Simulation summary

cobalt(II) fluoride (Fm3̄m, No. 225) | r2SCAN+U | volumetric mass density 5.21 g/cm3 | formation energy ΔEcp relative to the most competing phases 36 meV atom⁻¹; vs experiment: CoF2 (tetragonal, P42/mnm): density 4.46 g/cm³
W₇Si₃ (I422, No. 97) | DFT-r2SCAN | volumetric mass density 15.50 g/cm3 | formation energy ΔEcp relative to the most competing phases 95 meV atom⁻¹ | cohesive energy per atom 7.03 eV atom⁻¹ | D(EF) 0.56 per eV per atom